Calculated properties

When LaPb2TaO6 (R3, #146) (ordered, space group R3, 59% unlike pairs) is calculated with LAK (remark: doubtful: it includes the strain energy of another functional's geometry), the formation energy is -2.64 eV atom⁻¹.

When EuCd (R-3m, #166) (lattice parameters set to CaCd values) is calculated with PBEsol, the max. atomic spin moment m_s is 6.700 Bohr magnetons.

When Cd6S3SeTe2 (P3m1, #156) is calculated with PBEsol, the K_0 is 51 GPa.

We ran r2SCAN+rVV10 on LaBiGa2O6 (I-42m, #121) and found that its cell volume per atom is 11.5 Å^3/atom.